Simulation summary

HSE06@PBE gives a two-dimensional crystal of calcium iodide (CaI2) a calculated band-gap energy of 5.07 eV.

LDA gives ordered AlP0.5Sb0.5 (F-43m) a calculated band-gap energy of 0.20 eV.

AM05 gives scandium aluminum oxide (ScAlO3) (R-3c) (5 GPa) a calculated band-gap energy of 4.02 eV.

HSE06@PBE predicts that Ga3PAs2 (P3m1) (P3m1 configuration, 17% heteroatomic pairs) has a calculated band-gap energy of 1.24 eV.

HSE06@PBE predicts that MgGe2O5 (P-1) has a calculated band-gap energy of 4.56 eV.

r2SCAN gives CoNiCu2 (P4mm) a calculated band-gap energy of 0.00 eV.

mBJ gives beryllium zinc cadmium sulfide (Be2ZnCd3S6) (P1) a calculated band-gap energy of 3.36 eV.

PBEsol0 gives hafnium zirconium titanium oxide (HfZr2TiO8) (C222) (+0.8% uniaxial deformation along [001]) a calculated band-gap energy of 5.28 eV.

HSE06 gives Hf3ZrS5Se3 (Pm) (+3% uniaxial deformation along [100]) a calculated band-gap energy of 1.22 eV.

rev-vdW-DF2 gives Al2PBr (P-6m2) a calculated band-gap energy of 0.00 eV.

WC predicts that niobium silicide (Nb5Si3) (I4/mcm) has a calculated band-gap energy of 0.00 eV. Experimentally, it has a band gap of 0 eV (metallic, no gap).

r2SCAN gives GeSnO3 (Pm-3m) a calculated band-gap energy of 2.09 eV.

HSE06@PBE predicts that NaLiNb2O6 (R3) has a calculated band-gap energy of 5.13 eV.

optB88-vdW gives indium niobium sulfide (InNbS4) (R-3m) a calculated band-gap energy of 0.00 eV.

HSE06@PBE gives a sheet of Bi2S3 (on the lattice of Bi2Se3) a calculated band-gap energy of 1.83 eV.

r²SCAN+rVV10 gives lanthanum gallium aluminum oxide (La2GaAlO6) (R-3) a calculated band-gap energy of 4.86 eV.

HSE06@PBE predicts that a two-dimensional crystal of ordered GeTe0.5Se0.5 (uniaxial Δa/a0 = +2%, with a the shortest lattice vector) has a calculated band-gap energy of 1.17 eV.

PBE predicts that TiHfCN (R3m) has a calculated band-gap energy of 0.00 eV.

HSE06@PBE gives indium gallium bismuth bromide (InGaBiBr) (P6_3mc) (remark: doubtful: the step to a band edge, which was taken from another method's bands, may not hold here) a calculated band-gap energy of 0.15 eV.

HSE06@PBE predicts that PbSrZrSnO6 (P4/mmm) has a calculated band-gap energy of 3.63 eV.

HSEsol predicts that alpha-quartz SiO2 (16 GPa) has a calculated band-gap energy of 8.50 eV. Experimentally, SiO2 (quartz, P3121) at ambient pressure has a band gap of 9.0 eV (approximate).

PBEsol predicts that perovskite SrCoO3 ((001) in-plane biaxial strain of +0.5%) has a calculated band-gap energy of 0.00 eV.

PBE gives magnesium zinc cadmium oxide (MgZn2CdO4) (Pm) a calculated band-gap energy of 0.84 eV.

PBEsol predicts that Zr2CN (P-3m1) has a calculated band-gap energy of 0.00 eV.